LAK on r2SCAN geometries predicts that 4H-SiC:V (P63mc, [V] = 3.0×10²¹ cm⁻³, 6.25% of Si sites) (periodic array of neutral dopants, site beside 4 C (quasi-cubic), at the undoped r2SCAN lattice, no spin-orbit coupling) (remark: not checked against measurements) has a mean energy of the lowest majority-spin V d level in the conduction band (above the valence band edge) of 3.31 eV, a bottom of the lowest majority-spin V d level in the conduction band (above the valence band edge) of 2.74 eV, a top of the lowest majority-spin V d level in the conduction band (above the valence band edge) of 3.78 eV, a filling of the lowest majority-spin V d level in the conduction band of 0.0 % and a share on V of the lowest majority-spin V d level in the conduction band of 62 %.